First-principles data

Formula & Case & Theory & Remark & Initial-state contribution to the O 1s binding energy shift from the average over O atoms in the defect-free film [eV] & O 1s binding energy shift without final-state effects, relative to the same atom in the absence of the defect [eV] \\
\hline
amorphous indium gallium oxide with an atomic In:Ga ratio of 1:1 & O atom (bonded to 1 In and 2 Ga; to 2 In and 2 Ga without the defect; 3.06 Å from the defect) at interstitial H (charge +1; as a hydroxyl; nearest metals In at 2.5 Å, Ga at 2.7 Å, In at 2.7 Å, In at 2.8 Å and Ga at 2.9 Å) & r2SCAN & not checked against measurements; a learned potential made the glass; without the cell's charged background, about 0.2 eV higher per unit of positive charge; with the core hole its sign may differ & 0.29 & 0.01 \\
amorphous gallium zinc oxide with an atomic Ga:Zn ratio of 5:1 & O atom (bonded to 3 Ga; 3.28 Å from the defect) at interstitial H (charge +1; as a hydroxyl; nearest metals Ga at 2.3 Å, Zn at 2.3 Å, Ga at 2.7 Å, Ga at 3.0 Å and Ga at 3.6 Å) & r2SCAN & not checked against measurements; a learned potential made the glass; without the cell's charged background, about 0.2 eV higher per unit of positive charge; with the core hole its sign may differ & 0.15 & -0.23 \\
amorphous indium gallium oxide with an atomic In:Ga ratio of 1:5 & O atom (bonded to 4 Ga; 3.71 Å from the defect) at an O vacancy holding two H (charge 0; as two H on metals; the missing O was bonded to 3 Ga; nearest metals Ga at 2.0 Å, Ga at 2.1 Å, Ga at 2.5 Å, Ga at 3.4 Å and In at 3.5 Å) & r2SCAN & not checked against measurements; a learned potential made the glass; with the core hole its sign may differ & 0.17 & 0.02 \\
amorphous indium gallium oxide with an atomic In:Ga ratio of 3:1 & O atom (bonded to 3 In and 1 Ga; 2.91 Å from the defect) at an O vacancy holding one H (charge +1; as H on metal; the missing O was bonded to 2 In and 2 Ga; nearest metals Ga at 1.9 Å, In at 2.3 Å, Ga at 2.4 Å, In at 2.5 Å and Ga at 3.4 Å) & r2SCAN & not checked against measurements; a learned potential made the glass; the structure isn't a minimum in HSE06; includes a lasting rearrangement of the glass; without the cell's charged background, about 0.2 eV higher per unit of positive charge; with the core hole its sign may differ & 0.21 & -0.01 \\